DFT results

ordered V3W0.5Mo0.5 (space group P4/mmm), neutral vanadium monovacancy (site 2 of 3), 32-atom cell, from the pure elements by r2SCAN+SOC (remark: doubtful: it includes the strain energy of another functional's geometry) → E_form 3.0 eV
In1 Pd2 Zn1 (space group Fm-3m), neutral Pd monovacancy, 32-atom cell, from the pure elements by PBEsol → E_form 1.0 eV
(100)-oriented Hf5 In2 surface (space group C2/m), 12.6 Å film by PBEsol → E_surf 2.0 J m⁻²
Ag2 Sr1 Zn1 (space group R3m) by HSE06 → density of states N(E) averaged over approximately E_F ± 0.2 eV 0.378 states/eV per atom, Fermi velocity averaged over the Fermi surface 8.907 10⁵ m/s